When the C–C complex (C_O–C_O) in ordered Hf0.5Zr0.5O2 (space group Pc) (polar orthorhombic phase, Hf and Zr in alternate (001) planes, charge -2, on the O site with 2 Hf at 2.12 to 2.24 Å and 2 Zr at 2.15 to 2.26 Å and the O site with 2 Zr at 2.03 to 2.16 Å and 1 Hf at 2.13 Å, atom: C with 1 C at 1.52 Å, 3 Zr at 2.16 to 2.74 Å and 1 Hf at 2.24 Å, part of the defect) is calculated with HSE06 ΔSCF on r2SCAN geometries (remark: such values missed their lab check), the C 1s core-level binding energy shift relative to substitutional C on the O site in charge state -2 is 1.85 eV. We ran rev-vdW-DF2 on Ti in place of one Rh atom 3.7 Å below the Rh(100) surface (remark: this method missed its lab check on pure metals) and found that its substitution energy E_sub (Ti on the Rh site, elemental solid reference states) is -2.22 eV. We ran ωB97M-V//ωB97X-D3(BJ) on the gas-phase dissociative ionization e⁻ + ScHCl2 → ScCl2 + H⁺ + 2 e⁻ (remark: not checked against measurements; unsure, as CCSD(T) disagrees) and found that its thermochemical threshold at 0 K is 16.42 eV. When a Ti atom (bonded to 4 Cl, and to O of the surface) of intact adsorbed TiCl4 on pristine monoclinic HfO2(-111) (surface coverage 0.76 nm⁻²) is calculated with r2SCAN on r2SCAN+rVV10 geometries, the Q_Bader of Ti (ground state) is 2.10 e. When the reaction CCHCHCHCHCC* → CCCHCHCHCC* + H* on Mo(110) is calculated with harmonic transition-state theory on optB88-vdW//rev-vdW-DF2 (remark: the same calculation in rev-vdW-DF2 missed its lab check on barriers), the decadic logarithm of the forward rate coefficient in s⁻¹ at 200 °C is 4.0, the decadic logarithm of the forward rate coefficient in s⁻¹ at 300 °C is 5.6, the decadic logarithm of the forward rate coefficient in s⁻¹ at 400 °C is 6.8 and the 300 °C reverse rate constant per site at unit coverages, log10(k/s⁻¹) is 3.1. We ran DFT-r2SCAN on an additional C atom in a-Ta4N5 (no ZPVE, mean of per-cell values) (remark: not checked against measurements; the glass itself settled at a site, which makes this unsure; a learned potential made the glass) and found that its solution energy at the most stable site (per atom, from diamond) is 0.11 eV. When the gas-phase dissociative electron attachment e⁻ + Si(vinyl)F → Si(vinyl) + F⁻ is calculated with ωB97M-V//ωB97X-D3(BJ) (remark: not checked against measurements), the thermochemical threshold at 0 K is 3.00 eV. When SiCl3(a) → SiCl2(a) + Cl(a) on the Si-terminated (111) face of NiSi2 is calculated with rev-vdW-DF2 (remark: not checked against measurements), the ΔE_r (each adsorbed species calculated separately) is 0.07 eV. We ran ωB97M-V/SMD//B3LYP-D4 with 12 explicit outer waters on aqueous [Co(C2H4O7P2)(H2O)4]²⁻ (octahedral, quartet, ligand bound by 2 phosphoryl O, protonated at alcohol O; ligand, in any protonation state: 1-hydroxyethane-1,1-diphosphonate) and found that its net intrinsic atomic orbital charge of the outer-sphere water molecules is -0.67 e. We ran DFT-HSE06 on hydrogen interstitial near the heterointerface of an amorphous HfO2 film on amorphous In2O3 (on the a-HfO2 side, 5.4 Å from interface 2, bonds: 1 O at charge +1, 2 Hf at charge -1) (remark: one site in one model; this method missed its lab check) and found that its effective electron correlation energy, U_eff, of the defect in charge state 0 is -4.27 eV. When the formation of PtH(SiH3)(CH3)2(CO)2 from Pt(CH3)2(CO)2 and SiH4 by gas-phase oxidative addition is calculated with PBE0-D3(BJ)//ωB97X-D3(BJ) (remark: the same calculation in ωB97M-V missed its lab check on activation energies), the enthalpic barrier at 298 K from infinitely separated reactants along the singlet reaction path is 77.5 kJ/mol. When single Fe atom on freestanding pristine monolayer TaS2 in the 1H phase (transition state for permeation through the layer) is calculated with rev-vdW-DF2, the distortion energy of the sheet is 3.14 eV. We ran rev-vdW-DF2 on an ordered monolayer of the aminosilane C15H35NSi (O-H* + R-SiMe2(NMe2) → O-SiMe2R* + HNMe2, R = undecyl) on low-cristobalite SiO2(101) with single (non-geminal) silanols at an areal density of 4.9 nm⁻² (molecules packed at 2.45 per nm², 2 to a cell) and found that its number of gauche defects in the tails is 0 per cell, its average number of bonds to the surface is 1 per molecule and its average Si(molecule)–O(surface) bond distance is 1.69 Å. When polar orthorhombic (Pca21) Hf0.5Zr0.5O2 with Lu on 6.25% of the cation sites and compensating vacancies on 1.56% of the O sites ((001) film at 0% biaxial strain, one quasi-random Hf15Zr15Lu2O63 cell) is calculated with r2SCAN+rVV10 (remark: not checked against measurements), the tr(ε^S)/3 (static, relative) is 22.5, the clamped out-of-plane dielectric constant of the film (static) is 24.1, the ε_∞ (mean) is 4.83, the static dielectric constant along the long a axis at fixed strain is 19.7, the ε_b at fixed strain (static) is 23.8 and the static k value along the polar c axis at fixed strain is 24.1. We ran B2GP-PLYP-D3(BJ)//ωB97X-D3(BJ) on the gas-phase ion-pair formation e⁻ + InF3(thf) → InF3⁻ + THF⁺ + e⁻ (thf: tetrahydrofuran) (remark: not checked against measurements) and found that its thermochemical threshold at 0 K is 8.24 eV. When an O atom (bonded to 2 In and 2 Ga; 3.17 Å from the defect) at an O vacancy holding two H (charge +2; as one H on metal and a hydroxyl; the missing O was bonded to 4 In; nearest metals In at 2.1 Å, In at 2.2 Å, In at 2.3 Å, In at 2.6 Å and In at 3.6 Å) in In-Ga-O in the amorphous phase (In:Ga at. ratio 2:1) is calculated with DFT-r2SCAN (remark: not checked against measurements; a learned potential made the glass; without the cell's charged background, about 0.2 eV higher per unit of positive charge; with the core hole its sign may differ), the O 1s binding energy shift without final-state effects, relative to the O average in the defect-free film is 0.21 eV and the ΔE_B(O 1s, initial state) with respect to the same site in the defect-free cell is 0.33 eV.